DFT results

| Compound | Space group | Method | Formation energy per atom [eV per atom] |
|---|---|---|---|
| La4AgPdSn8 | Cm | MACE-MPA-0 (machine-learned potential) | -0.7 |
| NaAlZr2O6 | Pmm2 | SevenNet-l3i5+D3(BJ) (machine-learned potential) | -2.8 |
| SrCaLa2Ag2S6 | Pm | r²SCAN | -1.9 |
| SnSi5CGe5 | P3m1 | PET-OMAD-S (machine-learned potential) | 0.2 |